First-principles data

HSE run on PtZn₂Si (No. 194) finished: formation energy from the elements = -0.43 eV per atom
GGA-PBEsol run on ordered CuIn₀.₅Ga₀.₅Te₂ (No. 121) finished: C44 = 31.25 GPa, Poisson's ratio (Voigt–Reuss–Hill average) = 0.313, longitudinal wave velocity of the polycrystalline aggregate = 3.720 km s⁻¹, transverse sound velocity vt of the polycrystalline aggregate = 1.941 km s⁻¹, Debye temperature derived from elastic moduli = 212.6 K